Calculated properties

With PBE0-D3(BJ)/SMD//B3LYP-D4, we obtain for the aqueous cleavage of the W-O bond of WO2(OH)-OWO2OH (a cluster model of WO3) by OH⁻ (4 further explicit waters, etchant at 1 mol/L, hydrolysis) (remark: this method missed its lab check; the change with temperature is unreliable; the metal has fewer neighbors than in many solids, so may react far more easily than its film; the metal may hold too few waters; ωB97M-V's barriers on metals are below measured ones; forms with a further bridge, which can be much lower, were left out) a per-bond log10 TST rate (rate in s⁻¹) for 1 M etchant at T = 80 °C of 5.8.

Calculations on the reaction Si(SiH3)F2-SiH3 + H2O (Si-Si cleavage, aqueous, Si cluster model) (no further explicit waters, etchant at 1 mol/L, direct path with no adduct) with LC-ωPBE-D3(BJ)/SMD//B3LYP-D4 (remark: this method missed its lab check; the change with temperature is unreliable) yield a log10 of the per-bond transition state theory rate in s⁻¹ at 80 °C in pure H2O of -10.5 and a log10 of the per-bond transition state theory rate in s⁻¹ at 160 °C in pure H2O of -7.0.

With PBE0-D3(BJ)/SMD//B3LYP-D4, we obtain for the cleavage of the Si-N bond in Si(NHSiH3)2(NH2)-NHSiH3 (Si3N4 cluster model) by aqueous HF in the presence of H3PO4 (3 further explicit waters, etchant at 1 mol/L, its parts already together, associative path) (remark: this method missed its lab check; the change with temperature is unreliable; ωB97M-V's Si-N barriers are far below those from measured etch rates) a log10(k_Eyring/s⁻¹) per bond at 80 °C with 1 mol/L pre-associated etchant of 6.7 and a log10(k_Eyring/s⁻¹) per bond at 160 °C with 1 mol/L pre-associated etchant of 6.7.

With PBE0-D3(BJ)/SMD//B3LYP-D4, we obtain for the rupture of the Si–N linkage of SiF3–NHSiH3 (a molecular model of silicon nitride) by H3PO4 and H3O⁺ acting together in water (3 further explicit waters, etchant at 1 mol/L, its parts already together, associative path) (remark: this method missed its lab check; the change with temperature is unreliable; ωB97M-V's Si-N barriers are far below those from measured etch rates) a log10(k_Eyring/s⁻¹) per bond at 160 °C with 1 mol/L pre-associated etchant of 5.0.

Calculations on the aqueous oxidation of the Si-Sb bond of SiF3-SbH2 (a cluster model of antimony-doped silicon) by HO2⁻ (3 further explicit waters, etchant at 1 mol/L, multistep oxidation) with r²SCAN-D4/SMD//B3LYP-D4 (remark: this method missed its lab check; the change with temperature is unreliable) yield a per-bond log10 TST rate (rate in s⁻¹) for 1 M etchant at T = 80 °C of 8.9.

Calculations on the aqueous cleavage of the Zr-N bond of Zr(OH)3-NH2 (a cluster model of the oxidised surface of a nitride of Zr) by acid hydrolysis with H3O⁺ (3 further explicit waters, etchant at 1 mol/L, hydrolysis) with r²SCAN-D4/SMD//B3LYP-D4 (remark: this method missed its lab check; the change with temperature is unreliable; the metal has fewer neighbors than in many solids, so may react far more easily than its film; the metal may hold too few waters; ωB97M-V's barriers on metals are below measured ones) yield a per-bond log10 TST rate (rate in s⁻¹) for 1 M etchant at T = 80 °C of 5.4 and a per-bond log10 TST rate (rate in s⁻¹) for 1 M etchant at T = 160 °C of 6.7.

Calculations on the breaking of the Si–H bond in Si(OH)3-H by aqueous NH2O⁻ (3 further explicit waters, etchant at 1 mol/L, associative path) with r²SCAN-D4/SMD//B3LYP-D4 (remark: this method missed its lab check; the change with temperature is unreliable) yield a per-bond log10 TST rate (rate in s⁻¹) for 1 M etchant at T = 80 °C of 3.4.

Calculations on the aqueous oxidation of the Si-Ge bond of Si(OH)2-Ge on an edge of a ten-atom cage cut from silicon and capped with H, as on a (100) face, with Si elsewhere (a cluster model of SiGe) by H2O2 (3 further explicit waters, etchant at 1 mol/L, multistep oxidation) with r²SCAN-D4/SMD//B3LYP-D4 (remark: this method missed its lab check; the change with temperature is unreliable; ωB97M-V's barriers for Ge and SiGe are far above those from measured etch rates) yield a per-bond log10 TST rate (rate in s⁻¹) for 1 M etchant at T = 80 °C of 3.4.

Calculations on acidic hydrolytic scission of Si-H in the SiGe cluster model SiH2(GeH3)-H by H3O⁺ in water (3 further explicit waters, etchant at 1 mol/L, direct path with no adduct) with r²SCAN-D4/SMD//B3LYP-D4 (remark: this method missed its lab check; the change with temperature is unreliable; probably too high, as the hydronium must stay beside the bond) yield a per-bond log10 TST rate (rate in s⁻¹) for 1 M etchant at T = 80 °C of -6.2 and a per-bond log10 TST rate (rate in s⁻¹) for 1 M etchant at T = 160 °C of -4.3.

With PBE0-D3(BJ)/SMD//B3LYP-D4, we obtain for aqueous Ge-O scission with HF2⁻ as the etching species (Ge(OH)3-OGe(OH)3 cluster for GeO2) (6 further explicit waters, etchant at 1 mol/L, associative path) (remark: this method missed its lab check; the change with temperature is unreliable) a per-bond log10 TST rate (rate in s⁻¹) for 1 M etchant at T = 80 °C of 8.6.

With PBE0-D3(BJ)/SMD//B3LYP-D4, we obtain for the aqueous cleavage of the Si-O bond of SiF-O at a corner of the cube Si8O12, whose other corners bear H (a cluster model of SiO2) by HF (3 further explicit waters, etchant at 1 mol/L, associative path) (remark: this method missed its lab check; the change with temperature is unreliable) a per-bond log10 TST rate (rate in s⁻¹) for 1 M etchant at T = 80 °C of 1.3.

Calculations on Ga-O bond breaking by HF(aq) plus H3O⁺(aq) in Ga2O3 modeled as a GaF2(H2O)-OGa(OH)2(H2O) cluster (3 further explicit waters, etchant at 1 mol/L, its parts already together, a path on which the metal first binds the new group) with ωB97M-V/C-PCM//B3LYP-D4 (remark: this method missed its lab check; the change with temperature is unreliable; the metal has fewer neighbors than in many solids, so may react far more easily than its film; the metal may hold too few waters; ωB97M-V's barriers on metals are below measured ones; forms with a further bridge, which can be much lower, were left out) yield a log10(k_Eyring/s⁻¹) per bond at 80 °C with 1 mol/L pre-associated etchant of 3.5.

Calculations on the aqueous cleavage of the Si-N bond of SiF3-NHBH2 (a cluster model of SiBN) by water (helped by H3PO4) (3 further explicit waters, etchant at 1 mol/L, associative path) with PBE0-D3(BJ)/SMD//B3LYP-D4 (remark: this method missed its lab check; the change with temperature is unreliable; ωB97M-V's Si-N barriers are far below those from measured etch rates) yield a per-bond log10 TST rate (rate in s⁻¹) for 1 M etchant at T = 80 °C of 2.4 and a per-bond log10 TST rate (rate in s⁻¹) for 1 M etchant at T = 160 °C of 2.3.

Calculations on Ga–O bond cleavage in GaCl2(H2O)-OGa(OH)2(H2O) (a cluster model of Ga2O3) by H3PO4 in aqueous solution (3 further explicit waters, etchant at 1 mol/L, a path on which the metal first binds the new group) with r²SCAN-D4/SMD//B3LYP-D4 (remark: this method missed its lab check; the change with temperature is unreliable; a structure keeps a stray imaginary mode; the metal has fewer neighbors than in many solids, so may react far more easily than its film; the metal may hold too few waters; ωB97M-V's barriers on metals are below measured ones; forms with a further bridge, which can be much lower, were left out) yield a per-bond log10 TST rate (rate in s⁻¹) for 1 M etchant at T = 80 °C of 7.7 and a per-bond log10 TST rate (rate in s⁻¹) for 1 M etchant at T = 160 °C of 8.6.

With ωB97M-V/C-PCM//B3LYP-D4, we obtain for aqueous Ti-O scission with HF2⁻ as the etching species (Ti(OH)2F-OTi(OH)3 cluster for TiO2) (3 further explicit waters, etchant at 1 mol/L, a path on which the metal first binds the new group) (remark: this method missed its lab check; the change with temperature is unreliable; the metal has fewer neighbors than in many solids, so may react far more easily than its film; the metal may hold too few waters; ωB97M-V's barriers on metals are below measured ones; forms with a further bridge, which can be much lower, were left out) a per-bond log10 TST rate (rate in s⁻¹) for 1 M etchant at T = 80 °C of 2.9.

Calculations on the aqueous cleavage of the Si-H bond of Si(OSiH3)3-H (a cluster model of silicon's native oxide) by water (helped by ethylenediamine) (3 further explicit waters, etchant at 1 mol/L, associative path) with ωB97M-V/C-PCM//B3LYP-D4 (remark: this method missed its lab check; the change with temperature is unreliable) yield a per-bond log10 TST rate (rate in s⁻¹) for 1 M etchant at T = 80 °C of 2.4.

Calculations on the aqueous cleavage of the Si-Si bond of SiH2F-SiH3 (a cluster model of silicon) by HF with H3O⁺ (3 further explicit waters, etchant at 1 mol/L, its parts already together, associative path) with r²SCAN-D4/SMD//B3LYP-D4 (remark: this method missed its lab check; the change with temperature is unreliable) yield a log10(k_Eyring/s⁻¹) per bond at 80 °C with 1 mol/L pre-associated etchant of -5.6.

Calculations on HF attack on a Ge(OH)3-OSiH3 cluster representing oxidized SiGe with Ge–O bond rupture in aqueous medium (1 further explicit water, etchant at 1 mol/L, associative path) with DLPNO-CCSD(T)/CBS//B3LYP-D4 plus ωB97M-V/SMD solvation (remark: this method missed its lab check; the change with temperature is unreliable) yield a per-bond log10 TST rate (rate in s⁻¹) for 1 M etchant at T = 80 °C of 2.5.

With r²SCAN-D4/SMD//B3LYP-D4, we obtain for the wet-etch step in which OH⁻(aq) cleaves the Si-Si bond of SiH3-SiH3 (cluster model of Si) (4 further explicit waters, etchant at 1 mol/L, associative path) (remark: this method missed its lab check; the change with temperature is unreliable) a per-bond log10 TST rate (rate in s⁻¹) for 1 M etchant at T = 80 °C of 4.1.

Calculations on the aqueous cleavage of the Si-N bond of SiF3-NHSiH3 (a cluster model of silicon nitride) by H3PO4 (2 further explicit waters, etchant at 1 mol/L, associative path) with LC-ωPBE-D3(BJ)/SMD//B3LYP-D4 (remark: this method missed its lab check; the change with temperature is unreliable; rough, as its top isn't a saddle; ωB97M-V's Si-N barriers are far below those from measured etch rates) yield a per-bond log10 TST rate (rate in s⁻¹) for 1 M etchant at T = 80 °C of 5.3 and a per-bond log10 TST rate (rate in s⁻¹) for 1 M etchant at T = 160 °C of 6.4.

Calculations on acid hydrolysis of the Si–H bond in SiF3-H by aqueous H3O⁺ (3 further explicit waters, etchant at 1 mol/L, associative path) with ωB97M-V/C-PCM//B3LYP-D4 (remark: this method missed its lab check; the change with temperature is unreliable; probably too high, as the hydronium must stay beside the bond) yield a per-bond log10 TST rate (rate in s⁻¹) for 1 M etchant at T = 80 °C of -6.1 and a per-bond log10 TST rate (rate in s⁻¹) for 1 M etchant at T = 160 °C of -4.5.

With LC-ωPBE-D3(BJ)/SMD//B3LYP-D4, we obtain for the aqueous cleavage of the Si-O bond of Si-OH at a corner of the cage Si4O6, whose other corners bear H (a cluster model of SiO2) by HF (3 further explicit waters, etchant at 1 mol/L, associative path) (remark: this method missed its lab check; the change with temperature is unreliable) a per-bond log10 TST rate (rate in s⁻¹) for 1 M etchant at T = 80 °C of 4.5.

Calculations on In–As oxidation by H2O2(aq) in InAs modeled as the In(OH)2(H2O)-AsH2 cluster (no further explicit waters, etchant at 1 mol/L, multistep oxidation) with LC-ωPBE-D3(BJ)/SMD//B3LYP-D4 (remark: this method missed its lab check; the change with temperature is unreliable; B3LYP-D4 and ωB97M-V disagree, so the saddle may be misplaced; the metal has fewer neighbors than in many solids, so may react far more easily than its film; the metal may hold too few waters; ωB97M-V's barriers on metals are below measured ones) yield a per-bond log10 TST rate (rate in s⁻¹) for 1 M etchant at T = 80 °C of -9.7.

With PBE0-D3(BJ)/SMD//B3LYP-D4, we obtain for cleavage of the Si–O bond in Si(OH)2F-OH by HF in combination with H3PO4, in aqueous solution (3 further explicit waters, etchant at 1 mol/L, its parts already together, associative path) (remark: this method missed its lab check; the change with temperature is unreliable) a log10(k_Eyring/s⁻¹) per bond at 80 °C with 1 mol/L pre-associated etchant of 5.0 and a log10(k_Eyring/s⁻¹) per bond at 160 °C with 1 mol/L pre-associated etchant of 4.4.